Within MACE-MPA-0 (machine-learned potential), Pt3FeNi4 (Pmm2, no. 25) is found to have a mean atomic volume of 13.1 Å^3/atom.
Within HISS, C4H8N2O2Se (P-1, no. 2) (at a pressure of 3 GPa) is found to have a calculated E_g^dir of 3.636 eV and a direction-averaged hole mass m_h (harmonic mean) of 2.610 m_e.
Within SevenNet-0 (machine-learned potential), Hf2S3 (C2/m, no. 12) is found to have a G_H of 34.57 GPa, a Young's modulus (Voigt–Reuss–Hill average) of 91.97 GPa, a Poisson's ratio ν_H in the Hill approximation of 0.330, a polycrystalline longitudinal sound velocity of 4.231 km s⁻¹, a transverse sound velocity v_t of the polycrystalline aggregate of 2.131 km s⁻¹ and a θ_D from elastic constants of 263.1 K.
AgAlSiTe4 (I-4, no. 82) was studied in PET-OMAD-S (machine-learned potential), where its E_f equals -0.18 eV per atom.
Within SG4, Hf2SnGeO8 (Cmmm, no. 65) is found to have a lowest zone-centre optic mode frequency (negative when imaginary) of 80.68 cm-1.
Ar (R-3m, no. 166) was studied in r2SCAN+D3(BJ), where its bulk modulus B_0 equals 3 GPa. Experimentally, Ar (fcc, Fm-3m) has a bulk modulus of 2.7 GPa (low temperature).
Within AM05, YTaGe (P4/nmm, no. 129) is found to have a mean atomic volume of 20.5 Å^3/atom.
In4AlP4Sb (Imm2, no. 44) was studied in PBEsol, where its mean atomic volume equals 25.9 Å^3/atom.
Zr3TiO8 (I-42m, no. 121) ((001) plane strained biaxially by +1.6%, remaining dimensions unchanged) was studied in HSE06 (remark: doubtful), where its direction-averaged hole mass m_h (harmonic mean) equals 1.717 m_e.
KInS (Cmcm, no. 63) was studied in r2SCAN, where its lowest zone-centre optic mode frequency (negative when imaginary) equals 58.42 cm-1.
Within HSE06, Sr2HfZrP4 (Imma) is found to have a calculated band gap E_g of 0.00 eV.
spinel CdGa2O4 (at a pressure of 4 GPa) was studied in LDA (remark: doubtful), where its direction-averaged hole mass m_h (harmonic mean) equals 1.335 m_e.